Relaxed structures from a DFT study of a free-standing 0.5 nm thick (100) film of AuAl2 (Fm-3m); 3 atomic layers, both faces Al-terminated

They can include metastable forms, forms that only their symmetry keeps from distorting, and reference structures, such as a clean host or a free molecule. Many lattices were held, and may come from another functional.

A film (4 Al and 1 Au atoms), relaxed in PBEsol:
5
Lattice="4.2457 0 0 0 4.2457 0 0 0 18" pbc="T T F"
Al 2.123 0 7.485
Al 0 2.123 7.485
Au 0 0 9
Al 2.123 0 10.515
Al 0 2.123 10.515

A film (4 Al and 1 Au atoms), relaxed in r2SCAN:
5
Lattice="4.2457 0 0 0 4.2457 0 0 0 18" pbc="T T F"
Al 2.123 0 7.485
Al 0 2.123 7.485
Au 0 0 9
Al 2.123 0 10.515
Al 0 2.123 10.515
